Calculated properties

clean Co(0001), reaction ZnEt* → Zn* + Et* (further dissociation; following ZnEt2 → ZnEt* + Et*; the grafted Zn is bonded to three Co of the surface), 0.84 nm² surface cell by r2SCAN+rVV10 => Bader charge of the reacting Co atom at the transition state 0.18 e, Bader charge of the reacting Zn atom at the transition state 0.26 e, Bader charge of the reacting C atom at the transition state -0.28 e